DFT results

Compound; Space group; Case; Method; Remark; Result
hexagonal Ru2B3; No. 194; (10-10)-plane biaxial strain: +2%; vdW-DF2; -; "density of states within about 0.2 eV of the Fermi level 0.266 states/eV per atom; energy relative to the unstrained cell 12.34 meV/atom; mean in-plane stress, positive in tension 9.586 GPa"
trigonal ReSTe; No. 164; -; DFT (LDA); -; density of states within about 0.2 eV of the Fermi level 0.672 states/eV per atom
B2 TiPd; Pm-3m; -; DFT (LDA); -; "density of states within about 0.2 eV of the Fermi level 1.559 states/eV per atom; mean Fermi velocity 3.571 10⁵ m/s"
orthorhombic Pd2GeSi; No. 26; +3% biaxial (001) strain at constant perpendicular cell length; rev-vdW-DF2; -; density of states within about 0.2 eV of the Fermi level 0.279 states/eV per atom
tetragonal PbSn; No. 119; -; optB88-vdW; -; "density of states within about 0.2 eV of the Fermi level 0.598 states/eV per atom; mean Fermi velocity 11.53 10⁵ m/s"
NbCu; P-6m2; -; DFT (LDA); -; "density of states within about 0.2 eV of the Fermi level 0.758 states/eV per atom; mean Fermi velocity 5.283 10⁵ m/s"
trigonal GeSi4C4Sn; No. 156; under 2 GPa pressure; GFN1-xTB (tight binding); -; density of states within about 0.2 eV of the Fermi level 0.327 states/eV per atom
orthorhombic HfTiN; No. 31; -; DFT (LDA); -; density of states within about 0.2 eV of the Fermi level 0.475 states/eV per atom
HfZrTi2N4; Pmmm; +0.8% biaxial strain in the (010) plane; DFT (r2SCAN); -; "density of states within about 0.2 eV of the Fermi level 0.411 states/eV per atom; energy relative to the unstrained cell 2.603 meV/atom; mean in-plane stress, positive in tension 4.678 GPa"
orthorhombic FeCoPdAu; No. 47; -; DFT (PBEsol); -; "density of states within about 0.2 eV of the Fermi level 0.880 states/eV per atom; mean Fermi velocity 3.035 10⁵ m/s; spin polarisation near the Fermi level -66.04 %; largest spin moment on one atom 3.012 μB"
tetragonal TaVTe8; No. 89; -; DFT (LDA); -; "density of states within about 0.2 eV of the Fermi level 0.371 states/eV per atom; largest spin moment on one atom 0.000 μB"
LaGaGe; I41md; -; vdW-DF-cx; -; density of states within about 0.2 eV of the Fermi level 0.349 states/eV per atom
cubic Au3Cu; No. 221; (001)-plane biaxial strain: +1%; PBEsol+D3(BJ); doubtful; density of states within about 0.2 eV of the Fermi level 0.238 states/eV per atom
trigonal Ge2S3Se; No. 156; -; vdW-DF-C09; -; density of states within about 0.2 eV of the Fermi level 0.159 states/eV per atom
orthorhombic SrCuO2; -; -; PBEsol+D3(BJ); -; density of states within about 0.2 eV of the Fermi level 0.177 states/eV per atom
L12 lanthanum tristannide; No. 221; -; DFT (PBEsol); doubtful; "density of states within about 0.2 eV of the Fermi level 0.583 states/eV per atom; mean Fermi velocity 6.288 10⁵ m/s"
CdSb; P4/mmm; -; DFT (LDA); -; density of states within about 0.2 eV of the Fermi level 0.464 states/eV per atom
Ni4AlSi; P-6m2; -; LDA (VWN); -; density of states within about 0.2 eV of the Fermi level 0.539 states/eV per atom
tetragonal MnFe2Ni3; No. 123; -; DFT (PBE); -; "density of states within about 0.2 eV of the Fermi level 1.045 states/eV per atom; spin polarisation near the Fermi level 12.74 %; largest spin moment on one atom 2.656 μB"
tetragonal SnIn2Se4; No. 119; constrained to the SnAs2Se4 lattice; DFT (PBEsol); doubtful; density of states within about 0.2 eV of the Fermi level 0.247 states/eV per atom
rhombohedral TaNbC2; No. 166; (0001)-plane biaxial strain: +3.6%; DFT (r2SCAN); -; "density of states within about 0.2 eV of the Fermi level 0.341 states/eV per atom; mean Fermi velocity 7.568 10⁵ m/s"
Fe2CoPd; P4/mmm; -3% biaxial strain in the (001) plane; DFT (r2SCAN); -; "density of states within about 0.2 eV of the Fermi level 0.454 states/eV per atom; mean Fermi velocity 5.066 10⁵ m/s; spin polarisation near the Fermi level -45.79 %; largest spin moment on one atom 3.142 μB"
Co2Cu2AlGaAs2; Pm; +2.4% biaxial strain in the (100) plane; optB88-vdW; -; density of states within about 0.2 eV of the Fermi level 0.426 states/eV per atom
cubic tin (Sn); No. 206; -; rSCAN; -; density of states within about 0.2 eV of the Fermi level 0.248 states/eV per atom